Computed values

According to SevenNet-0 (machine-learned potential), MgPd<sub>5</sub> (P-62m, no. 189) (lattice parameters set to RuPd<sub>5</sub> values) (remark: without LO-TO splitting) has a top optical phonon of 226 cm⁻¹. According to DFT-r2SCAN, La<sub>4</sub>O (Pm-3m, no. 221) (-2.4% isotropic strain within the (110) plane) (remark: without LO-TO splitting) has a top optical phonon of 289 cm⁻¹. According to PET-OMat-S (machine-learned potential), NaTbO2 (I41/amd) (+0.5% biaxial strain in the (001) plane) (remark: without LO-TO splitting) has a top optical phonon of 408 cm⁻¹. According to EAM (force field), PtW<sub>2</sub> (I4/mcm, no. 140) (remark: without LO-TO splitting) has a top optical phonon of 230 cm⁻¹.